DFT results

With PBEsol on rescaled r²SCAN geometries, we obtain for an isolated [001] nanowire with a diameter of 0.77 nm, made of Al3Hf (No. 139) (D022 structure, 24 atoms per repeat, as Al18Hf6) (remark: partly reconstructed from the ideal cut; functionals differ widely on its moments; its moments gain little, and may vanish with more k-points) a max. site magnetic moment of 0.00 Bohr magnetons.